{"formula": "InAlNSb", "sg": "P3m1", "case": "neutral N vacancy, 36-atom cell, from the pure elements", "xc": "vdW-DF-C09", "remark": "doubtful: it includes the strain energy of another functional's geometry", "E_form [eV]": 0.7}
{"formula": "Ga₇PAs₄Sb₂", "sg": "Cm", "case": "neutral As-on-Ga antisite defect (site 5 of 7), 42-atom supercell, referenced to the pure elements", "xc": "r2SCAN", "E_form [eV]": 2.3}
{"formula": "ZrTa₄C₅", "sg": "C2/m", "case": "neutral O in an interstitial position, 30-atom supercell, referenced to the pure elements", "xc": "PBEsol", "E_form [eV]": 1.6}
{"formula": "Sr₂PbO₄ (strontium orthoplumbate)", "sg": "Pbam", "case": "neutral Sr-site vacancy, 28-atom supercell, referenced to the pure elements", "xc": "SevenNet-l3i5 (machine-learned potential)", "E_form [eV]": 7.3}
{"formula": "NaCdSb", "sg": "Pnma", "case": "neutral Cd-on-Na antisite defect, 24-atom supercell, referenced to the pure elements", "xc": "r2SCAN", "E_form [eV]": 1.8}
{"formula": "NbWS2Te2", "sg": "P-6m2", "case": "neutral Te interstitial, 24-atom cell, from the pure elements", "xc": "LDA", "remark": "doubtful: it includes the strain energy of another functional's geometry", "E_form [eV]": 2.3}
{"formula": "SnGe3", "sg": "Pmn21", "case": "neutral Ge vacancy (site 5 of 6), 32-atom cell, Sn-rich", "xc": "PET-OMAD-S (machine-learned potential)", "E_form [eV]": 1.6}
{"formula": "TaWS4", "sg": "P-6m2", "case": "neutral W vacancy, 24-atom cell, from the pure elements", "xc": "LDA", "remark": "doubtful: it includes the strain energy of another functional's geometry", "E_form [eV]": 6.5}
{"formula": "Li2TaNbO6", "sg": "R3", "case": "neutral Nb vacancy, 40-atom cell, from the pure elements", "xc": "MACE-MPA-0+D3(BJ) (machine-learned potential)", "E_form [eV]": 16.7}
{"formula": "Hf₂Sn₂S₇Se", "sg": "Cm", "case": "neutral Sn-on-Hf antisite defect, 24-atom supercell, referenced to the pure elements", "xc": "LAK", "remark": "doubtful: it includes the strain energy of another functional's geometry", "E_form [eV]": 3.8}
{"formula": "AlSc₄N₅", "sg": "R3̄m", "case": "neutral Al-site vacancy, 40-atom supercell, referenced to the pure elements", "xc": "r2SCAN", "E_form [eV]": 8.4}
{"formula": "K₂Mg₃Ga₃", "sg": "R3m", "case": "neutral Mg-site vacancy (next to 4 Ga and 4 K), 32-atom supercell, referenced to the pure elements", "xc": "AM05", "remark": "doubtful: it includes the strain energy of another functional's geometry", "E_form [eV]": -1.0}
{"formula": "ZrTi3Si8", "sg": "Cm", "case": "neutral Si vacancy (site 1 of 6), 24-atom cell, from the pure elements", "xc": "PBEsol", "E_form [eV]": 1.4}
{"formula": "Al₃InN₄", "sg": "Pm3̄m", "case": "neutral In-site vacancy, 32-atom supercell, referenced to the pure elements", "xc": "SevenNet-0 (machine-learned potential)", "E_form [eV]": 2.6}
{"formula": "4H-germanium", "case": "neutral single vacancy (site 2 of 2), 32-atom supercell, referenced to the pure elements", "xc": "SevenNet-0 (machine-learned potential)", "E_form [eV]": 1.1}
{"formula": "1T-titanium(IV) selenide", "case": "neutral Ti self-interstitial, 27-atom supercell, Ti-rich conditions", "xc": "PBE+D3(BJ)", "E_form [eV]": -1.9}